Crystal & Space group & Case & Theory & Remark & Result & measured \\
\hline
Co$_3$PtNi$_4$Si$_4$ & Pm & - & DFT-PBE & - & volume per atom 11.4 Å^3/atom & - \\
HfGeO4 & C2/m & - & PBE0 & - & calculated minimum direct band gap 6.452 eV & - \\
SrHg & Pm-3m & - & DFT-r2SCAN & - & N(E) within ~0.2 eV of E$_F$ 0.622 states/eV per atom; avg. Fermi velocity v$_F$ 6.775 10⁵ m/s; polycrystalline shear modulus in the Voigt-Reuss-Hill approximation 17.40 GPa; polycrystalline Young's modulus (Hill) 44.24 GPa; elastic stiffness coefficient c$_{11}$ 51.00 GPa; elastic stiffness coefficient c$_{12}$ 22.90 GPa & - \\
Al$_3$As$_2$PO$_{12}$ & C2 & +0.8% strain applied along the [001] axis & DFT-PBE & - & longest O–neighbour distance in the first coordination sphere 1.770 Å; average transverse strain -0.184 % & - \\
ZrMo$_3$N$_4$ & P-3m1 & - & DFT-PBEsol & - & lowest q = 0 optical phonon frequency ν$_{opt}$ (minus sign if imaginary) 137.5 cm-1 & - \\
CsNC & Amm2 & - & DFT-PBEsol & - & volume per atom 24.5 Å^3/atom & - \\
MgCdZnSe3 & P3m1 & - & DFT-PBE & - & volume per atom 26.7 Å^3/atom & - \\
ZnGeO$_2$ & Cmc2$_1$ & - & vdW-DF-cx & - & ΔH$_f$ -1.42 eV/atom & - \\
ordered Ba$_{0.5}$Sr$_{0.5}$O & R-3m & -2.4% equibiaxial strain in (11-20) & AM05 & - & volume per atom 18.5 Å^3/atom & - \\
CdMnSSe & P3m1 & spins alternating (10-10) planes & DFT-PBE & - & ρ 4.535 g/cc; average nearest-neighbor distance ⟨d$_{NN}$⟩ 2.465 Å & - \\
MgSc2Si2 & P4mm & - & DFT-PBE & - & volume per atom 26.1 Å^3/atom & - \\
BaNbS$_3$ & P6$_3$/mmc & - & DFT-PBE & - & N(E) within ~0.2 eV of E$_F$ 0.318 states/eV per atom & - \\
Sr$_2$ZrRuO$_6$ & P4/mmm & - & SevenNet-l3i5 (machine-learned potential) & - & elastic stiffness coefficient c$_{44}$ 60.46 GPa & - \\
ScTaPd6 & P4/mmm & +4.5% uniaxial strain along [001] & PW91 & doubtful & N(E) within ~0.2 eV of E$_F$ 0.237 states/eV per atom & - \\
TiSiO4 & P2 & +3.6% biaxial strain in the (001) plane & r2SCANh & - & calculated minimum direct band gap 4.947 eV & - \\
ordered ZnSe$_{0.5}$Te$_{0.5}$ & P3m1 & - & DFT-PBEsol & - & ΔH$_f$ -0.50 eV/atom & - \\
rutile MoO$_2$ & P4$_2$/mnm & - & DFT-HSE06 & - & magnetic moment per atom 0.67 Bohr magnetons per atom & - \\
Si2C3 & Imma & at 3 GPa & DFT-PBEsol & doubtful: the k-mesh, or the interpolation on it, may be too coarse & N(E) within ~0.2 eV of E$_F$ 0.239 states/eV per atom & - \\
B1 BaSe & - & +3.6% strain applied along the [111] axis & PBE0 & - & calculated minimum direct band gap 3.745 eV & unstrained BaSe (NaCl structure, Fm-3m): smallest direct gap 3.66 eV (2 K, at X) \\
rock-salt SrSe & Fm-3m & -2.4% strain applied along the [001] axis & PBE+D3(BJ) & doubtful & electron band mass 0.38 mₑ & - \\
PbH4 & Cmcm & - & DFT-PBE & doubtful: it includes the strain energy of another functional's geometry & ΔH$_f$ 0.18 eV/atom & - \\
MoTaTe$_4$ & P-3m1 & - & rev-vdW-DF2 & - & N(E) within ~0.4 eV of E$_F$ 0.436 states/eV per atom & - \\
Ge$_2$SbGaTe$_5$ & P3m1 & - & DFT (LDA) & - & volume per atom 27.0 Å^3/atom & - \\
ordered GeTe$_{0.5}$Se$_{0.5}$ & - & two-dimensional structure, uniaxial strain of +1% parallel to the shortest primitive vector & DFT-PBE & - & hole conductivity effective mass (directional harmonic mean) 0.247 mₑ; strain energy per atom 0.429 meV per atom; uniaxial membrane stress (negative in compression) 0.340 N/m & - \\
ordered Sn$_{0.2}$Si$_{0.8}$C & I-4 & - & DFT-PBEsol & - & lowest q = 0 optical phonon frequency ν$_{opt}$ (minus sign if imaginary) 224.1 cm-1; mean electronic dielectric constant ε$_∞$ 7.791; polarization-averaged long-wavelength refractive index 2.791; optical anisotropy Δn (n$_e$ − n$_o$) 0.014 & - \\
ordered Zr$_{0.5}$Ti$_{0.5}$Si & Cmmm & - & LAK & doubtful & avg. Fermi velocity v$_F$ 3.730 10⁵ m/s & - \\
YLaSi$_2$O$_7$ & C2 & - & SevenNet-0 (machine-learned potential) & - & volume per atom 14.1 Å^3/atom & - \\
Fe$_7$CoMnNi$_5$ & P4mm & - & PET-OMat-S (machine-learned potential) & - & polycrystalline shear modulus in the Voigt-Reuss-Hill approximation 80.80 GPa; polycrystalline Young's modulus (Hill) 203.6 GPa; elastic stiffness coefficient c$_{11}$ 291.1 GPa; elastic stiffness coefficient c$_{12}$ 6.93 GPa; elastic stiffness coefficient c$_{13}$ 113.2 GPa; elastic stiffness coefficient c$_{33}$ 228.7 GPa & - \\
Mn3NiSb3As5 & Pm & - & PET-OMat-S (machine-learned potential) & not the ground state & polycrystalline shear modulus in the Voigt-Reuss-Hill approximation 57.78 GPa; polycrystalline Young's modulus (Hill) 148.9 GPa & - \\
HfZrSiGeTe8 & - & sheet, +1% uniaxial strain along a shortest lattice vector & DFT-PBE & - & electron affinity (EA) 3.99 eV & - \\
GePb$_3$C$_3$Sn & P3m1 & - & DFT-r2SCAN & doubtful: it includes the strain energy of another functional's geometry & ΔH$_f$ 1.12 eV/atom & - \\
Sn$_3$Si$_4$Ge$_7$ & R3m & +1.6% equibiaxial strain in (0001) & DFT-PBE & - & volume per atom 25.9 Å^3/atom & - \\